transition-state theory on ωB97M-V//r²SCAN+rVV10 (no better than guessing on published processes) gives the initial uptake of HfCl4 after the inhibitor (dimethylamino)trimethylsilane (100 Pa; a full layer wherever it stays) on 2×1 reconstruction of Si(100) saturated with one H per dimer atom, compared against amorphous SiO2 carrying 4.1 OH per nm² (precursor pressure at the surface 10 Pa) (remark: r2SCAN+rVV10 missed its lab check on sticking probabilities; first steps on ideal surfaces, not a film's selectivity; one patch of a glass that a learned potential made; the limits are for a further step that takes 1 s or no time; the slab has a lower form; this approach missed its lab check on selectivity; uptake on SiO2 may be too high) a lower limit of log10 of the uptake rate on H-terminated Si over that on SiO2 (150 °C) of -9.1, a lower limit of log10 of the uptake rate on H-terminated Si over that on SiO2 (250 °C) of -7.3, a upper limit of log10 of the uptake rate on H-terminated Si over that on SiO2 (150 °C) of -2.2 and a upper limit of log10 of the uptake rate on H-terminated Si over that on SiO2 (250 °C) of -1.7.